Q: What does DFT (PBEsol) give for Ru impurity at the fcc Cu Σ9 (114)[11̄0] symmetric tilt GB (solute coverage 0.92 atoms/nm²) (remark: the same calculation in r2SCAN missed its lab check; a lower structure may exist)?
A: The lowest segregation energy E_seg,min with respect to the most stable solute site in bulk Cu (negative if bound) is -0.22 eV.